Simulation summary

Calculations on the As(Si) defect in PdHfSi (Pnma, no. 62) (sublattice concentration 1/8) with r²SCAN+D3(BJ)-ATM+SOC yield a substitutional energy of 0.14 eV.

Calculations on the P(O) defect (site 3 of 3) in HfY2MgO6 (P21/c, no. 14) (sublattice concentration 1/24) with HSE06 hybrid DFT (remark: doubtful: two programs disagree under PBEsol) yield a substitutional energy of 7.81 eV.

Calculations on the Zr(La) defect in Pd5LaCaP2 (P4/mmm, no. 123) (sublattice concentration 1/4) with rev-vdW-DF2 (remark: doubtful: it includes the strain energy of another functional's geometry) yield a substitutional energy of 1.83 eV.

With HSE06 hybrid DFT, we obtain for the Cd(Mg) defect in Ag3Pd2Mg3 (P-62m, no. 189) (sublattice concentration 1/9) a substitutional energy of 0.43 eV.

With r2SCAN meta-GGA, we obtain for the Ir(Sc) defect (site 1 of 2) in ScY3O6 (R-3, no. 148) (sublattice concentration 1/4) a substitutional energy of 8.01 eV.

Calculations on the Pb(Nb) defect in α-Pd3Nb (sublattice concentration 1/9) with HSE06 hybrid DFT yield a substitutional energy of 0.65 eV.

Calculations on the S(O) defect (3-fold site) in Bi2RuNaO6 (R3, no. 146) (sublattice concentration 1/18) with HSE06 hybrid DFT (remark: doubtful: it includes the strain energy of another functional's geometry) yield a substitutional energy of 1.95 eV.

With r2SCAN meta-GGA, we obtain for the Si(P) defect in ordered In0.75Ga0.25P0.25Sb0.75 (P1, no. 1) (sublattice concentration 1/4) (remark: doubtful) a substitutional energy of 1.27 eV.

Calculations on Nb substituting for Ta (next to 10 Co and 2 Rh) in Ta3RhCo8 (P2/m) (1 in 6) with SOGGA (remark: doubtful: it includes the strain energy of another functional's geometry) yield a substitutional energy of 0.25 eV.

Calculations on the S(Cl) defect (6-fold site) in ScCs2Cl5 (P4/mmm, no. 123) (sublattice concentration 1/20) with PET-OMat-S (machine-learned potential) yield a substitutional energy of 2.71 eV.

With HSE06 hybrid DFT, we obtain for Ca substituting for Ba (next to 3 Ba, 12 Mg and 1 Sr) in Ba3SrMg8 (P3m1) (1 in 9) a substitutional energy of 0.03 eV.

Calculations on the Zr(Hf) defect in Ir2Hf2Ca (I4/mmm, no. 139) (sublattice concentration 1/10) with PET-OMat-S (machine-learned potential) yield a substitutional energy of 0.17 eV.

Calculations on the Sb(Bi) defect (12-fold site) in Bi5GaBa2 (I4mm, no. 107) (sublattice concentration 1/20) with r2SCAN meta-GGA (remark: doubtful: it includes the strain energy of another functional's geometry) yield a substitutional energy of -0.49 eV.

Calculations on the Al(C) defect (site 1 of 2) in Si6C (R3m, no. 160) (sublattice concentration 1/8) with DFT (PBEsol) yield a substitutional energy of -0.91 eV.

With PET-OMat-S (machine-learned potential), we obtain for the W(Ti) defect (site 3 of 3) in Pd4RhTi5 (P4/mmm, no. 123) (sublattice concentration 1/20) a substitutional energy of 1.49 eV.

Calculations on the Si(C) defect in In2Y6C (Fm-3m, no. 225) (sublattice concentration 1/4) with HSE06 hybrid DFT yield a substitutional energy of 1.62 eV.

Calculations on Fe substituting for Sn in Ba3Sn2O7 (I4/mmm) (1 in 4) with r2SCAN meta-GGA yield a substitutional energy of 1.70 eV.

Calculations on the Mo(W) defect (next to 6 Si, 2 Ti and 4 W) in V3Ti3W2Si8 (Pmm2, no. 25) (sublattice concentration 1/4) with DFT (PBEsol) yield a substitutional energy of -0.36 eV.

With HSE06 hybrid DFT, we obtain for the Cu(Pt) defect (site 2 of 2) in Pt4ScMgSi2 (Amm2, no. 38) (sublattice concentration 1/12) a substitutional energy of 1.39 eV.

With PET-OMat-S+D3(BJ) (machine-learned potential), we obtain for the Ge(N) defect (6-fold site) in HfZnN2 (P3m1, no. 156) (sublattice concentration 1/18) a substitutional energy of 4.50 eV.

Calculations on the Y(La) defect (next to 2 Si and 4 Te) in La5SiTe4 (I4/m, no. 87) (sublattice concentration 1/20) with DFT (PBEsol) yield a substitutional energy of 0.35 eV.

With DFT (PBEsol), we obtain for the W(Fe) defect (8-fold site) in Al2Fe3Si3 (P-1, no. 2) (sublattice concentration 1/12) (remark: doubtful) a substitutional energy of 1.48 eV.

With r2SCAN meta-GGA, we obtain for the Se(As) defect in ordered In0.8Al0.2P0.6As0.4 (Cm, no. 8) (sublattice concentration 1/6) a substitutional energy of 0.45 eV.

With r2SCAN meta-GGA, we obtain for the Mo(Si) defect in copper metasilicate (CuSiO3) (Pmma, no. 51) (sublattice concentration 1/8) (remark: not the ground state; doubtful: it includes the strain energy of another functional's geometry) a substitutional energy of 4.42 eV.

Calculations on the S(Te) defect in palladium ditelluride (PdTe2) (Pa-3, no. 205) (sublattice concentration 1/16) with DFT (PBEsol) (remark: doubtful: it includes the strain energy of another functional's geometry) yield a substitutional energy of 0.52 eV.

Calculations on the Mn(Ti) defect in IrTiSc (P31m, no. 157) (sublattice concentration 1/9) with MACE-MPA-0 (machine-learned potential) yield a substitutional energy of 0.45 eV.

Calculations on the S(P) defect (next to 2 Pd and 2 Si) in PdSi2P3 (Imm2, no. 44) (sublattice concentration 1/15) with PET-OMat-S (machine-learned potential) yield a substitutional energy of 0.20 eV.

Calculations on the W(V) defect (site 1 of 2) in V2NbTa2N5 (P3m1, no. 156) (sublattice concentration 1/8) with TM (remark: doubtful: it includes the strain energy of another functional's geometry) yield a substitutional energy of 1.44 eV.

With r2SCAN meta-GGA, we obtain for Cd substituting for Al (next to 6 Ca and 3 Mg) in CaMgAl (P-62m) (1 in 9) (remark: doubtful) a substitutional energy of -0.19 eV.

With r2SCAN meta-GGA, we obtain for Fe substituting for Ni (site 2 of 3) in Hf2PdNi3Al2 (P-4m2) (1 in 12) a substitutional energy of 0.85 eV.

Calculations on the Hf(Nb) defect in Al3PdNb2 (P63/mmc, no. 194) (sublattice concentration 1/12) with r2SCAN meta-GGA yield a substitutional energy of -0.09 eV.

With DFT (PBEsol), we obtain for the Ru(Li) defect in LiNbO3-type lithium tantalate (sublattice concentration 1/8) a substitutional energy of 5.54 eV.